* VNi2Zn in P4/mmm, No. 123: DFT (PBEsol) heat of formation -0.3 eV/atom
* TiTa2Ru4Al in R-3m, No. 166, (11-20)-oriented surface, 8.7-Å-thick slab: DFT (PBEsol) vacuum work function 4.7 eV
* IrSn4 in P4/nbm: LAK electronic DOS in a window of about ±0.4 eV centered on the Fermi energy 0.319 states/eV per atom
* Ir4Ga3Al in P4/mmm, neutral Ir-on-Al antisite, 32-atom cell, from the pure elements: MACE-MPA-0 (machine-learned potential) formation enthalpy 3.4 eV
* V2MoSe6 in C2/m, No. 12, isolated sheet, 1L: rVV10 computed band-gap energy 0.0 eV
* ZrCo4Ge6 in I-42m: DFT (LDA) (remark: doubtful: it includes the strain energy of another functional's geometry) heat of formation -0.4 eV/atom
* BaTaSe3 in P6_3/mmc, No. 194, K dopant on a Ba site, site fraction 1/6: DFT (LDA) electronic DOS in a window of about ±0.4 eV centered on the Fermi energy 0.301 states/eV per atom
* LaAuAs in P6_3/mmc, No. 194, (11-20)-oriented surface, 8.8-Å-thick slab: SevenNet-l3i5 (machine-learned potential) surface formation energy 0.6 J/m2
* Y3CuGeSe7 in P63, Sn substituting for Ge, 1 in 4: B1WC computed widest gap in the density of states around EF 2.206 eV, computed E_LUMO − E_HOMO 2.206 eV
* MoMnFeAl in F-43m, No. 216: DFT (PBEsol) lowest q = 0 optical phonon frequency ν_opt (minus sign if imaginary) 193.1 1/cm
* LaAgSeTe in R-3m, No. 166, N dopant on a Se site, site fraction 1/8: hybrid DFT (HSE06) computed widest gap in the density of states around EF 2.231 eV, computed E_LUMO − E_HOMO 0.000 eV
* La4Pt3AuGe8 in Cm, No. 8: DFT (PBEsol) (remark: doubtful) electronic DOS in a window of about ±0.4 eV centered on the Fermi energy 0.364 states/eV per atom
* Y2Pd5Cu5 in Pmmm, No. 47, Zr dopant on an Y site (18-fold site), site fraction 1/4: DFT (r2SCAN) electronic DOS in a window of about ±0.4 eV centered on the Fermi energy 0.372 states/eV per atom
* Y3Zn2Al3 in Cmcm, No. 63, (110)-oriented surface, 8.1-Å-thick slab: vdW-DF-cx (remark: doubtful: it includes the strain energy of another functional's geometry) surface formation energy 1.7 J/m2
* Sr2AlO4 in I4/mmm, No. 139, (001)-oriented surface, 6.2-Å-thick slab: HISS computed band-gap energy 0.0 eV
* Rb2AuCl in R-3m, No. 166, S dopant on a Cl site, site fraction 1/7: DFT (r2SCAN) net magnetic moment of the simulation cell (spin only) 1 μ_B